First-principles data

[BEEF-vdW] tetragonal Be2 N2 Zn1 in I-4m2, #119: V/N = 9 Å³/atom